DFT results

Formula; Symmetry; observed; Method; Remark; Result
TiAl(110) on CsAgO(110); -; -; r2SCAN+rVV10 with HSE06 band edges; this method failed a lab check: a barrier's change between two metals on one substrate; "n-type SBH 0.547 eV; p-type SBH 2.19 eV"
Bi₂Te₂S(0001)/Si(110) heterostructure, coincidence cell 2; -; -; r2SCAN+rVV10 with HSE06 band edges; -; "VBO (Bi₂Te₂S relative to Si) 0.00279 eV; CBO (Bi₂Te₂S relative to Si) -0.879 eV"
P4/nmm BiOF(001) on F-43m LiAlSi(100); -; -; r2SCAN+rVV10; -; "work of interfacial separation 0.894 J/m²; minimum atom–atom distance between film and substrate 1.77 Å; interface dipole barrier -0.368 eV"
InAs/In₀.₂₅Al₀.₃₇₅Ga₀.₃₇₅As heterojunction grown on In₀.₆₂₅Al₀.₃₇₅As(001); -; -; HSE06 + spin-orbit coupling; -; "CBO (In₀.₂₅Al₀.₃₇₅Ga₀.₃₇₅As relative to InAs) 0.595 eV; VBO (InAs relative to In₀.₂₅Al₀.₃₇₅Ga₀.₃₇₅As) 0.172 eV; calculated bandgap of InAs 0.319 eV; calculated bandgap of In₀.₂₅Al₀.₃₇₅Ga₀.₃₇₅As 1.09 eV"
cubic CdS(110) on top of LaSF(101), coincidence cell 4; -; -; r2SCAN+rVV10; -; "work of interfacial separation 0.629 J/m²; minimum atom–atom distance between film and substrate 2.42 Å; interface dipole barrier 0.242 eV"
Ni(001) on top of rutile-type SnO₂(110); -; -; r2SCAN+rVV10; -; film–substrate separation 1.50 Å
CuZn(110) on top of wurtzite-type ZnO(10−10); -; -; r2SCAN+rVV10; this method failed a lab check: a work of adhesion's change between two substrates; "work of separation (WoS) 1.42 J/m²; interfacial work of adhesion (bounded above by 2γ of the metal) 1.42 J/m²; equilibrium wetting angle θeq 97.0 °"
SiTe₂(10-10) on top of ZnTe(110); -; -; r2SCAN+rVV10; this method failed a lab check: work of separation; work of interfacial separation 0.158 J/m²
P4/mmm SrNb4O6(001) on R-3m Bi2Se3(0001); -; -; r2SCAN+rVV10; -; "minimum atom–atom distance between film and substrate 3.06 Å; interface dipole barrier -2.99 eV"
monolayer ZrS3 on TaN(110); -; -; r2SCAN+rVV10 with HSE06 band edges; "the sheet didn't stay whole; this method failed a lab check: a barrier's change between two contacts, against spectra"; "n-type SBH -0.426 eV; p-type SBH 2.45 eV"
Fm-3m Au(100) on P63/mmc CuScO2(11-20), fit 2; -; -; r2SCAN+rVV10 with HSE06 band edges; this method failed a lab check: a barrier's change between two metals on one substrate; "n-type SBH 2.71 eV; p-type SBH 0.947 eV"
NdSb(100) on top of InGaSb₂(001) [zincblende (100)]; -; -; r2SCAN+rVV10; this method failed a lab check: work of separation; work of interfacial separation 1.04 J/m²
GaSb/Hg₀.₁₂₅Cd₀.₃₁₂₅Mg₀.₅₆₂₅Se heterojunction grown on GaSb(110); -; -; HSE06 + spin-orbit coupling; -; "VBO (GaSb relative to Hg₀.₁₂₅Cd₀.₃₁₂₅Mg₀.₅₆₂₅Se) 1.88 eV; calculated bandgap of GaSb 0.593 eV; calculated bandgap of Hg₀.₁₂₅Cd₀.₃₁₂₅Mg₀.₅₆₂₅Se 2.04 eV"
LaLuO₃(100)/NaHoS₂(10-14) heterostructure; -; -; r2SCAN+rVV10 with HSE06 band edges; 4f levels left out; "VBO (LaLuO₃ relative to NaHoS₂) -1.34 eV; CBO (LaLuO₃ relative to NaHoS₂) 2.11 eV"
MgCdZn2S4; I-4; -; HSE06; -; calculated bandgap energy 3.23 eV
ML α-In₂Se₃ (octahedral In down)/Ti(0001); -; -; r2SCAN+rVV10 with HSE06 band edges; "the sheet didn't stay whole; this method failed a lab check: a barrier's change between two contacts, against spectra"; "n-type SBH 0.597 eV; p-type SBH 0.941 eV"
Yb₃Si₅/InGaAs₂(001) stack; -; -; r2SCAN with HSE06 band edges; "this method failed a lab check: a barrier's change between two contacts on one III–V crystal; this method failed a lab check: a barrier's change between two nitrides or other such compounds on Si or Ge"; "n-type SBH -0.0976 eV; p-type SBH 0.616 eV"
C2/m Ni3Sn4(100) on Pnna SnWO4(100); -; -; r2SCAN+rVV10 with HSE06 band edges; this method failed a lab check: a barrier's change between two metals on one substrate; "n-type SBH 0.174 eV; p-type SBH 1.60 eV"
cubic perovskite strontium cobaltate; -; density = 5.605 g/cm³ (perovskite, from unit-cell volume); r²SCAN; -; "mass density 5.88 g/cm³; energy above the convex hull of competing phases 95 meV/atom; atomisation energy per atom 4.95 eV per atom; total DOS at the Fermi energy 0.52 per eV per atom"
RbLuO₂(10-14) on top of BaZrO₃(110); -; -; r2SCAN+rVV10; -; "work of interfacial separation 1.06 J/m²; minimum atom–atom distance between film and substrate 2.03 Å; interface dipole barrier -1.88 eV"
MgGeAs₂(110)/ZnGeAs₂(110) heterostructure; -; -; r2SCAN+rVV10 with HSE06 band edges; -; "VBO (MgGeAs₂ relative to ZnGeAs₂) -0.374 eV; CBO (MgGeAs₂ relative to ZnGeAs₂) 0.118 eV"
trigonal Ca₂Ga₂S₃Se₂; P-3m1; -; r²SCAN; -; B0 28 GPa
WSi₂(001) on top of GdInO₃(10-10); -; -; r2SCAN+rVV10; -; "minimum atom–atom distance between film and substrate 1.61 Å; interface dipole barrier 1.44 eV"
ScSb(100) on top of SrO(100); -; -; r2SCAN+rVV10; -; "minimum atom–atom distance between film and substrate 1.92 Å; interface dipole barrier 2.16 eV"